Formula & System & Method & Wiberg bond order from Al to the ligand's carboxyl O & Wiberg bond order from Al to hydroxide & Lowest Wiberg bond order from Al to water & Highest Wiberg bond order from Al to water \\
\hline
[Al(C₂H₃O₂)(OH)(H₂O)₄]⁺ cation in water & octahedral, singlet, ligand bound by 1 carboxyl O; ligand, in any protonation state: acetate & ωB97M-V/SMD//B3LYP-D4 with no outer waters & 0.43 & 0.59 & 0.33 & 0.35 \\